According to r2SCAN on HSE06 geometries, Ni on Si's site in Si2N2O (space group Cmc21) (charge -2, spin 1, about C1 symmetry, nucleus: N with 2 Si at 1.65 Å and 1 Ni at 1.95 Å, 1.95 Å from the atom with the most spin, mean of 2 alike) has a quadrupole coupling eQVzz/h of ¹⁴N of -1.42 MHz and a net spin on the atom (in its Voronoi cell) of 0.073 electrons. According to HSE06, Os_{Si} in β-Si3N4 (charge +2, spin 1, about Cs symmetry, nucleus: N with 2 Si at 1.76 to 1.79 Å and 1 Os at 1.86 Å, 1.86 Å from the atom with the most spin, mean of 2 alike) (remark: the ground state is unsure; the sign means little, as η is near 1) has a quadrupole coupling eQVzz/h of ¹⁴N of -1.72 MHz and a field-gradient asymmetry η of 0.92. At the r2SCAN on HSE06 geometries level, Si on Al's site next to Ti on Al's site in wurtzite AlN (space group P63mc) (charge 0, spin 1, about C1 symmetry, nucleus: N with 3 Al at 1.84 to 1.85 Å and 1 Ti at 2.18 Å, 2.18 Å from the atom with the most spin) shows a quadrupole coupling eQVzz/h of ¹⁴N of -0.23 MHz and a net spin on the atom (in its Voronoi cell) of 0.039 electrons. According to r2SCAN on HSE06 geometries, a nearest-neighbor Si_{B}–Mg_{B} pair in cubic BN (space group F-43m, No. 216) (charge +1, spin 1/2, about Cs symmetry, nucleus: N with 4 B at 1.56 to 1.57 Å, 2.31 Å from the atom with the most spin, mean of 2 alike) has a quadrupole coupling eQVzz/h of ¹⁴N of 0.46 MHz and a net spin on the atom (in its Voronoi cell) of 0.066 electrons. According to r2SCAN on HSE06 geometries, a nearest-neighbor Se_{Si}–N_{Si} pair in Si-I (charge 0, spin 1/2, about C3v symmetry, nucleus: N with 3 Si at 1.83 Å, part of the defect, 4.56 Å from the atom with the most spin) (remark: the cell is far too small for this state; sensitive to the k-mesh) has a quadrupole coupling eQVzz/h of ¹⁴N of -3.35 MHz and a net spin on the atom (in its Voronoi cell) of 0.017 electrons. At the r2SCAN on HSE06 geometries level, Mn on Ga's site next to a vacancy of Ga in wurtzite GaN (space group P63mc) (charge -3, spin 2, about Cs symmetry, nucleus: N with 1 Mn at 1.83 Å and 2 Ga at 1.87 Å, 1.83 Å from the atom with the most spin) (remark: may be spin-contaminated) shows a quadrupole coupling eQVzz/h of ¹⁴N of -1.71 MHz and a net spin on the atom (in its Voronoi cell) of -0.158 electrons.